Simulation summary

| Compound | Space group | Functional | Result |
|---|---|---|---|
| GdCu$_{2}$Si$_{2}$ | I4/mmm | r²SCAN | Bader partial charge averaged over Gd sites 1.57 e; Bader partial charge averaged over Cu sites -0.31 e; Bader partial charge averaged over Si sites -0.47 e |
| Sr$_{2}$Ni$_{16}$Ga | R3m | r²SCAN | Bader partial charge averaged over Sr sites 1.30 e; Bader partial charge averaged over Ni sites -0.19 e; Bader partial charge averaged over Ga sites 0.43 e |
| NiAlW2O8 | P1 | r2SCAN+U | Bader partial charge averaged over Ni sites 1.39 e; Bader partial charge averaged over Al sites 2.60 e; Bader partial charge averaged over W sites 3.05 e; Bader partial charge averaged over O sites -1.26 e |
| SrY2In3 | P4/mmm | r²SCAN | Bader partial charge averaged over Sr sites 1.27 e; Bader partial charge averaged over Y sites 1.44 e; Bader partial charge averaged over In sites -1.39 e |
| Y2Mg3Cu9 | C222 | r²SCAN | Bader partial charge averaged over Y sites 1.69 e; Bader partial charge averaged over Mg sites 1.52 e; Bader partial charge averaged over Cu sites -0.88 e |
| TiSnF6 | P2/c | r2SCAN+rVV10 | Bader partial charge averaged over Ti sites 2.54 e; Bader partial charge averaged over Sn sites 1.69 e; Bader partial charge averaged over F sites -0.71 e |
| ScMn$_{4}$As$_{2}$ | P4$_{2}$/mnm | r²SCAN | Bader partial charge averaged over Sc sites 1.55 e; Bader partial charge averaged over Mn sites 0.32 e; Bader partial charge averaged over As sites -1.42 e |
| alpha-Mg$_{4}$B$_{2}$S$_{6}$O$_{25}$ | - | r²SCAN | Bader partial charge averaged over Mg sites 1.80 e; Bader partial charge averaged over B sites 2.48 e; Bader partial charge averaged over S sites 4.14 e; Bader partial charge averaged over O sites -1.48 e |
| Ca3NiP2 | Pnma | r²SCAN | Bader partial charge averaged over Ca sites 1.36 e; Bader partial charge averaged over Ni sites -0.48 e; Bader partial charge averaged over P sites -1.80 e |
| YScAgZn | F-43m | r²SCAN | Bader partial charge averaged over Y sites 1.58 e; Bader partial charge averaged over Sc sites 1.47 e; Bader partial charge averaged over Ag sites -1.67 e; Bader partial charge averaged over Zn sites -1.39 e |
| C$_{8}$H$_{12}$ClN$_{3}$O | P-1 | r2SCAN+rVV10 | Bader partial charge averaged over C sites 0.38 e; Bader partial charge averaged over H sites 0.24 e; Bader partial charge averaged over O sites -1.17 e; Bader partial charge averaged over N sites -1.32 e; Bader partial charge averaged over Cl sites -0.77 e |
| Ca$_{3}$Ce$_{2}$UN$_{6}$ | C2/m | r²SCAN | Bader partial charge averaged over Ca sites 1.46 e; Bader partial charge averaged over Ce sites 1.91 e; Bader partial charge averaged over U sites 2.31 e; Bader partial charge averaged over N sites -1.75 e |
| WRh$_{2}$Cu | Pmmn | r²SCAN | Bader partial charge averaged over W sites 1.05 e; Bader partial charge averaged over Rh sites -0.53 e; Bader partial charge averaged over Cu sites 0.01 e |
| Ti3TaRh | C2/m | r²SCAN | Bader partial charge averaged over Ti sites 0.93 e; Bader partial charge averaged over Ta sites -1.05 e; Bader partial charge averaged over Rh sites -1.73 e |
| BCAO | P-1 | r2SCAN+U | Bader partial charge averaged over Ba sites 1.67 e; Bader partial charge averaged over Co sites 1.45 e; Bader partial charge averaged over As sites 2.80 e; Bader partial charge averaged over O sites -1.27 e |
| C$_{15}$H$_{12}$ClN$_{3}$O | P-1 | r2SCAN+rVV10 | Bader partial charge averaged over C sites 0.14 e; Bader partial charge averaged over H sites 0.08 e; Bader partial charge averaged over O sites -1.19 e; Bader partial charge averaged over N sites -0.52 e; Bader partial charge averaged over Cl sites -0.26 e |
| Y4Cu3In | R-3m | r²SCAN | Bader partial charge averaged over Y sites 1.50 e; Bader partial charge averaged over Cu sites -1.50 e; Bader partial charge averaged over In sites -1.52 e |
| CsLaSeS | R3m | r2SCAN+rVV10 | Bader partial charge averaged over Cs sites 0.78 e; Bader partial charge averaged over La sites 1.89 e; Bader partial charge averaged over Se sites -1.31 e; Bader partial charge averaged over S sites -1.36 e |
| Sn$_{2}$GeF$_{6}$ | P-1 | r²SCAN | Bader partial charge averaged over Sn sites 1.61 e; Bader partial charge averaged over Ge sites 1.51 e; Bader partial charge averaged over F sites -0.79 e |
| Sr$_{2}$Ir$_{3}$CuGe$_{4}$ | P-4m2 | r²SCAN | Bader partial charge averaged over Sr sites 1.40 e; Bader partial charge averaged over Ir sites -1.15 e; Bader partial charge averaged over Cu sites -0.01 e; Bader partial charge averaged over Ge sites 0.17 e |
| Cs$_{3}$Na$_{2}$CuF$_{9}$ | P-3m1 | r²SCAN | Bader partial charge averaged over Cs sites 0.92 e; Bader partial charge averaged over Na sites 0.91 e; Bader partial charge averaged over Cu sites 1.76 e; Bader partial charge averaged over F sites -0.70 e |
| Ge$_{5}$As$_{2}$Te$_{8}$ | C2/m | r2SCAN+rVV10 | Bader partial charge averaged over Ge sites 0.39 e; Bader partial charge averaged over As sites 0.09 e; Bader partial charge averaged over Te sites -0.27 e |
| ScNi$_{12}$B$_{6}$ | R-3m | r²SCAN | Bader partial charge averaged over Sc sites 1.75 e; Bader partial charge averaged over Ni sites -0.02 e; Bader partial charge averaged over B sites -0.26 e |
| RuZnGe$_{4}$ | I4/mcm | r²SCAN | Bader partial charge averaged over Ru sites -0.55 e; Bader partial charge averaged over Zn sites 0.42 e; Bader partial charge averaged over Ge sites 0.03 e |